First-principles data

Crystal & Space group & Case & Method & Remark & Result \\
\hline
alpha-ThSi2-type lanthanum digermanide & - & after r2SCAN structural relaxation & HSE06 & - & ρ₀λ product along a (constant mean free path approximation) 20.7 ×10⁻¹⁶ Ω m²; (ρ₀λ)_c, constant mean free path 15.6 ×10⁻¹⁶ Ω m²; resistivity × mean free path (constant MFP, based on direction-averaged conductivity) 18.7 ×10⁻¹⁶ Ω m² \\
zinc-blende Ge0.5Si0.5 & - & O_i, ordered host, 1×10²⁰ defects per cm³ in charge state 0 & PBEsol (partly with r2SCAN force constants) + T-matrix and Boltzmann transport & the same calculation in r2SCAN missed its lab check; from a small supercell, whose images affect the defect strongly; the real, disordered material conducts heat much less well; rough, as an atom is too loosely held to be harmonic & mode-averaged phonon-defect scattering rate at ν = 0.5 THz 0.0052 ns⁻¹; mode-averaged phonon-defect scattering rate at ν = 1 THz 0.63 ns⁻¹; mode-averaged phonon-defect scattering rate at ν = 1.5 THz 1.0 ns⁻¹; mode-averaged phonon-defect scattering rate at ν = 2 THz 19 ns⁻¹; mode-averaged phonon-defect scattering rate at ν = 3 THz 42 ns⁻¹; mode-averaged phonon-defect scattering rate at ν = 4 THz 44 ns⁻¹ \\
the gas-phase dissociation ZnMe(OSiH3) → ZnMe + SiH3O & - & - & PBE0-D3(BJ)//ωB97X-D3(BJ) & not checked against measurements & bond strength (BDE, 0 K) 4.49 eV \\
slab model of the monoclinic Hf0.5Zr0.5O2 (011) surface (P21/c, free-standing, 8 cation layers) & - & alternating Hf/Zr layers, 3 substitution(s) of 2 F for one O per 38 Å² cell on each side & one-shot HSE06 on r2SCAN+rVV10 orbitals and geometries & not checked against measurements; the k-mesh can miss a band edge & electron affinity from the bulk band edge for the surface with the higher vacuum level 4.96 eV; bulk-referenced electron affinity (lower-vacuum-level side) 4.90 eV \\
nickel–tungsten neutral-atom pair in isolation & - & lowest-energy state found, with respect to the isolated atoms & scalar-relativistic ωB97M-V & not checked against measurements; lacks spin-orbit coupling, which matters here & pair interaction energy at an interatomic distance of 1.6 Å 4.957 eV; pair interaction energy at an interatomic distance of 1.8 Å 0.670 eV; pair interaction energy at an interatomic distance of 2 Å -0.884 eV \\
a-Ga-Zn-O (cation ratio Ga:Zn = 5:1) & - & Zn atom (bonded to 4 O; 2.44 Å from the defect) at interstitial H (charge +1; as a hydroxyl; nearest metals Zn at 2.4 Å, Ga at 2.6 Å, Ga at 2.6 Å, Zn at 2.8 Å and Zn at 2.8 Å) & r2SCAN & not checked against measurements; a learned potential made the glass; without the cell's charged background, about 0.2 eV higher per unit of positive charge; with the core hole its sign may differ & Zn 1s binding energy shift in the initial-state approximation, relative to the Zn mean in the pristine film 0.25 eV; Zn 1s binding energy shift in the initial-state approximation, relative to the same atom without the defect 0.55 eV \\
HfF2 + NH3 dissociation channel of the isolated HfF2(NH3) molecule & - & - & CCSD(T)//ωB97X-D3(BJ) & not checked against measurements; the spin-orbit correction may lower a closed shell slightly too much & bond strength (BDE, 0 K) 0.85 eV \\
a-SiO2 (4.1 OH/nm²) & - & reaction [C4H7O2]* + HfCl4 → Cl* + [C4H7O2]HfCl3 at a full inhibitor layer of butanoic acid (bound by nPrCOOH + OH* → C4H7O2* + H2O; 3.4 per nm²), less one molecule per cell,, surface cell area 1.45 nm² & optB88-vdW//r2SCAN+rVV10 & not checked against measurements; one patch of a glass that a learned potential made; the slab has a lower form & ΔE, separated reactants → adsorbed products -0.40 eV \\
gas-phase reaction CoBr → Co + Br & - & - & a collision-limit estimate on ωB97M(2)//PBE0-D3(BJ) & not checked against measurements & upper limit of log10 k∞ (k∞ in s⁻¹) at 200 °C -19.5; upper limit of log10 k∞ (k∞ in s⁻¹) at 300 °C -13.5; upper limit of log10 k∞ (k∞ in s⁻¹) at 400 °C -9.3 \\
I-loss channel forming ZnBr⁻ in DEA to gaseous ZnBrI & - & - & PBE0-D3(BJ)//ωB97X-D3(BJ) & not checked against measurements & 0 K thermochemical limit for the reaction 1.07 eV \\
CH2 adsorbed on Si-terminated MnP-type RhSi(011) (axes b < a < c) & - & - & rev-vdW-DF2 & this method missed its lab check & formation energy referenced to gas-phase CH4 and H2 0.91 eV \\
gold dialuminide & Fm-3m & oxygen trapped by the gold vacancy, O coordinated by 3 Al & r2SCAN & - & energy quantum of the softest of the three localised oxygen vibrations with the host held fixed 31 meV; intermediate ħω of the three localized O modes in a rigid host lattice 57 meV; vibrational quantum hν of O in a rigid host (stiffest of three modes) 59 meV \\
clean (111) surface of copper & - & reaction [C2H3O2]* + HfCp2Cl2 → Cl* + [C2H3O2]Hf(C5H5)2Cl* (HfCp2Cl2 = dichlorobis(cyclopentadienyl)hafnium) at a full inhibitor layer of acetic acid (bound by AcOH → C2H3O2* + ½ H2; 6.7 per nm²), surface cell area 1.48 nm² & rev-vdW-DF2//r2SCAN+rVV10 & not checked against measurements; a higher saddle may lie on the way; a surface atom is drawn up, over an unknown barrier; an unconfirmed saddle & ETS relative to the separated reactants 0.82 eV; transition-state energy relative to the adsorbed state 1.18 eV \\
CCC* dissociation into C2* and C* on the Si-terminated NiSi2(111) surface & - & - & harmonic transition-state theory on rev-vdW-DF2 & this method missed its lab check on barriers; the surface itself rearranges & 200 °C forward rate constant, log10(k/s⁻¹) -4.0; 300 °C forward rate constant, log10(k/s⁻¹) -1.1; 400 °C forward rate constant, log10(k/s⁻¹) 1.0; log10 of the reverse reaction rate per site in s⁻¹ at unit coverages and 300 °C 6.8 \\
sodium–rhodium neutral-atom pair in isolation & - & classical trajectories on the repulsive branch of the lowest potential curve found, at the stated c.m. energy & scalar-relativistic r2SCAN & not checked against measurements & diffusion cross-section Q⁽¹⁾ at E = 100 eV 3.35 Å²; diffusion cross-section Q⁽¹⁾ at E = 300 eV 1.98 Å²; diffusion cross-section Q⁽¹⁾ at E = 1000 eV 0.983 Å²; diffusion cross-section Q⁽¹⁾ at E = 3000 eV 0.466 Å² \\
amorphous indium gallium zinc oxide with an atomic ratio of In:Ga:Zn = 1:1:4 & - & O atom (bonded to 1 In, 1 Ga and 2 Zn; 3.99 Å from the defect) at interstitial H (charge -1; as a hydroxyl; nearest metals Ga at 2.5 Å, In at 2.5 Å, In at 2.6 Å, In at 2.7 Å and Zn at 2.8 Å) & LAK on r2SCAN geometries & such values missed their lab check; a learned potential made the glass; it may ionize in a larger cell; metals trap two of the electrons, and in HSE06 such forms are almost never as stable as charge +1; includes a lasting rearrangement of the glass & nuclear quadrupole coupling constant C_Q of ¹⁷O 1.89 MHz \\
4H-carborundum & P6_3mc & F_i–F_i, 4H polytype, charge -1, spin 1/2, about Cs symmetry, nucleus: Si with 4 C at 1.85 to 1.89 Å, 4.36 Å from the atom with the most spin, mean of 2 alike & HSE06 & this charge is never the stable one & N↑ − N↓ in the atom's Voronoi cell 0.011 electrons; local s-channel spin population (PAW-sphere projection) 0.002 electrons; spin-up minus spin-down p occupation in the atom's PAW sphere 0.006 electrons; d-orbital spin population in the atom's PAW sphere 0.001 electrons \\
formation of [Zn(C3H2O4)2(H2O)]²⁻ from [Zn(C3H2O4)(H2O)4] and C3H2O4²⁻ with release of 3 H2O in aqueous solution & - & ligand, in any protonation state: malonate & ωB97M-V/SMD//B3LYP-D4 with 12 explicit outer waters plus a DLPNO-CCSD(T) correction found without them & the same calculation in ωB97M-V/SMD missed its lab check; the method's mean absolute error on like measurements is 2.3 log units & log stability constant (log₁₀ K) at 25 °C 2.9 \\
C2H5(a) → CH3CH(a) + H(a) on the Si-terminated (110) face of Mo5Si3 & - & - & harmonic transition-state theory on rev-vdW-DF2 & this method missed its lab check on barriers; the barrier may be too low, as DFT didn't follow the whole path & 200 °C forward rate constant, log10(k/s⁻¹) 6.0; 300 °C forward rate constant, log10(k/s⁻¹) 7.1; 400 °C forward rate constant, log10(k/s⁻¹) 8.0; log10 of the reverse reaction rate per site in s⁻¹ at unit coverages and 300 °C 5.9 \\
gas-phase reaction MoH2Cp2 + Si(NH2)3 → MoHCp2 + SiH(NH2)3 & - & second reactant: a molecular model of a K centre, which is a threefold Si with an unpaired electron; surface modeled: silicon nitride & ωB97X-D3(BJ) & - & Hirshfeld charge q(Mo) in the first product 0.36 e; Si-H distance (new bond, second product) 1.49 Å; Mayer bond order (MBO) of the newly formed Si–H bond in the second product 0.95; q_Hirshfeld(Si) in product 2 0.42 e \\
aqueous cleavage of the Si-H bond of SiH(SiH3)2-H (a cluster model of silicon) by two HF & - & explicit solvation by 3 extra waters, 1 molar etchant in preassociated form, associative channel & ωB97M-V/C-PCM//B3LYP-D4 & this method missed its lab check & relative Gibbs energy of the pre-reactive complex (25 °C, separated reactants as zero) 39.0 kJ mol⁻¹; ΔG(separated reactants → TS1) for Si-F formation with 4 H transfers at 25 °C 106.7 kJ mol⁻¹; free energy of the adduct intermediate relative to the isolated reactants at 25 °C 105.9 kJ mol⁻¹; Gibbs free energy change from the separated reactants to the product complex at 25 °C -27.5 kJ mol⁻¹ \\
hydroxylated m-ZrO2(-111) with 4.5 bridging OH/nm² & - & tricarbonyl(trimethylenemethane)ruthenium adsorbed on a full inhibitor layer of 3-hexyne (bound by hexyne + H* → C6H11*; 3.0 per nm²), surface cell area 1.33 nm² & r2SCAN+rVV10 & not checked against measurements & non-dissociative adsorption energy (negative if bound) -0.47 eV \\
H-passivated Si(110) surface with one H bonded to each top-layer Si & - & band of the symmetric Si-C stretch of CH3 bonded to Si (one mode per cell) at the reacting site after the step Si-H* + SiMe3(NMe2) → Si-SiMe3* + HNMe2, 1.3 nm² surface cell & r2SCAN+rVV10 & the product may have lower forms & ω_harm 630 cm⁻¹; ν̃_harm with H replaced by ²H 567 cm⁻¹ \\
the reaction CHCC* → CH* + C2* on W(110) & - & - & rev-vdW-DF2 & not checked against measurements & ΔrE for separately adsorbed species -1.25 eV \\
amorphous indium gallium zinc oxide with an atomic ratio of In:Ga:Zn = 1:1:2 & - & Zn atom (bonded to 3 O; to 4 O without the defect; 2.43 Å from the defect) at an O vacancy (charge 0; the missing O was bonded to 1 In and 3 Zn; nearest metals In at 1.6 Å, Zn at 1.8 Å, Zn at 2.3 Å, Zn at 2.4 Å and Ga at 3.6 Å) & LAK on r2SCAN geometries & such values missed their lab check; a learned potential made the glass & ⁶⁷Zn quadrupole coupling constant (C_Q) 47.2 MHz \\
amorphous In-Zn oxide (In:Zn = 1:1) & - & In atom (bonded to 5 O; 2.51 Å from the defect) at interstitial H (charge +1; as a hydroxyl; nearest metals In at 2.5 Å, In at 2.6 Å, In at 2.9 Å, In at 3.2 Å and Zn at 3.2 Å) & LAK on r2SCAN geometries & such values missed their lab check, which had only other elements; a learned potential made the glass; includes a lasting rearrangement of the glass & ¹¹⁵In NQCC (C_Q) 232 MHz \\
CoSi2 & - & A step (close-packed, with a square microfacet) on the (111) surface, fluorite structure, unreconstructed, terrace ending in a whole Si-Co-Si layer, one layer high, from the vicinal (335) surface with terraces 11.9 Å wide, lowest-energy edge termination in PBEsol at midway chemical potentials, whose least coordinated atom is Si with 5 neighbours, with 1 more Si atom per period than the crystal and its terraces would have & PBEsol & - & reduction in step energy per period due to relaxation 107 meV; number of extra broken bonds per step period relative to the terraces (2.76 Å cutoff) 2.67; periodicity L along the step direction 3.76 Å; h_step 3.07 Å \\
InGaZnO4 (amorphous, low density, 4.75 g/cm³) & - & Zn atom (bonded to 4 O at 1.89 to 1.96 Å), defect-free, melt-quenched sample 8 & r2SCAN & such values missed their lab check; a learned potential made the glass & ⁶⁷Zn quadrupole coupling constant (C_Q) 14.2 MHz; quadrupolar asymmetry parameter ηQ 0.61 \\
the reaction CH3NHCH* → CH3NHC* + H* on Rh(111) & - & - & harmonic transition-state theory on r2SCAN+rVV10//rev-vdW-DF2 & the same calculation in rev-vdW-DF2 missed its lab check on barriers; the slab's lower magnetic state isn't used & 200 °C forward rate constant, log10(k/s⁻¹) 10.2; 300 °C forward rate constant, log10(k/s⁻¹) 10.9; 400 °C forward rate constant, log10(k/s⁻¹) 11.4; log10 of the reverse reaction rate per site in s⁻¹ at unit coverages and 300 °C 3.9 \\
amorphous Si3N4 surface with 4.3 NH2 nm⁻² and 4.3 NH nm⁻² & - & tricarbonyl(2,3-dimethylbutadiene)ruthenium adsorbed, surface cell area 1.16 nm² & r2SCAN+rVV10 & not checked against measurements; one patch of a glass that a learned potential made; the slab has a lower form & non-dissociative adsorption energy (negative if bound) -0.78 eV \\
TiN(001)/HfO2(010)/TiN(001) heterostructure with HfO2 in the monoclinic phase & - & O atom (bonded to 1 Ti at 2.25 Å and 4 Hf at 2.27 to 2.50 Å; 2.2 Å into the monoclinic HfO2(010) from the electrode's outer plane) in a stack & r2SCAN & one small model of the interface; the stack has a lower, rebuilt form & O Bader charge (ground state) -1.42 e; electron gain on the core-hole atom in bands within about 1 eV of the Fermi level 0.00 \\
gallium–thallium neutral-atom pair in isolation & - & lowest-energy state found, with respect to the isolated atoms & scalar-relativistic LDA & not checked against measurements; lacks spin-orbit coupling, which matters here & pair interaction energy at an interatomic distance of 1.8 Å 4.039 eV; pair interaction energy at an interatomic distance of 2 Å 0.400 eV; pair interaction energy at an interatomic distance of 2.2 Å -1.100 eV; pair interaction energy at an interatomic distance of 2.4 Å -1.631 eV \\